Calculated properties

r2SCAN meta-GGA run on monoclinic Mn₄Ca₃Sr₃O₁₄ (Cm, no. 8) finished: computed E_g^dir = 1.27 eV
r²SCAN+rVV10 run on Rb2TcI6 (P21/c) finished: computed E_g^dir = 1.18 eV
r²SCAN+U run on Cr2UO6 (P-31m) finished: computed E_g^dir = 1.46 eV
r2SCAN meta-GGA run on Mn2SnSeS3 (Amm2) finished: computed E_g^dir = 0.88 eV
HSE06 hybrid DFT run on rhombohedral MoBa₃O₆ (R3̄, no. 148) finished: computed E_g^dir = 3.75 eV, ρ = 5.98 g/cm³, energy above the convex hull of competing phases = 25 meV per atom
HSE06 hybrid DFT run on monoclinic Zr₃Ca₇Sb₂O₁₈ (P2₁/c, no. 14) finished: computed E_g^dir = 5.64 eV
DFT (PBE) run on double perovskite MnNiTl₂O₆ finished: computed E_g^dir = 0.13 eV
r2SCAN meta-GGA run on monoclinic OsSr₂SbO₆ (P2₁/c, no. 14) finished: computed E_g^dir = 0.38 eV
HSE06 hybrid DFT run on KHgF3 (Pnma) finished: computed E_g^dir = 2.83 eV
HSE06 hybrid DFT run on PbSO4 (Cmcm) finished: computed E_g^dir = 5.94 eV
r²SCAN+U run on NaCoF3 (P21/c) finished: computed E_g^dir = 3.82 eV
HSE06 hybrid DFT run on monoclinic Mo₅Te₇Se₃ (Cm, no. 8) finished: computed E_g^dir = 1.51 eV
HSE06 hybrid DFT run on Ru2SeS3 (P21) finished: computed E_g^dir = 1.77 eV
HSE06 hybrid DFT run on SiPN3 (P21) finished: computed E_g^dir = 5.88 eV
HSE06 hybrid DFT run on tetragonal SrAgTeF (P4/nmm, no. 129) finished: computed E_g^dir = 2.30 eV
HSE06 hybrid DFT run on tetragonal Na₇O₂I₃ (I4/mmm, no. 139) finished: computed E_g^dir = 3.56 eV